4H-SiC(000-1) with all other sites capped by H, reaction CH3Cl(g) → CH3* + Cl* (dissociative adsorption) at two neighbouring top atoms (bare C and bare C), surface cell area 0.98 nm² by r²SCAN+rVV10 => C–C distance for the bond formed in the reaction, in the product 1.55 Å, new Cl-C bond length in the product 1.84 Å
otherwise H-covered diamond(111), reaction C2H4(g) → C2H4* (addition to dangling bonds; one C atom bonds to the bare site) at a bare C atom, a neighbouring C bears H, 0.88 nm² cell by r²SCAN+rVV10 => C–C distance for the bond formed in the reaction, in the product 1.60 Å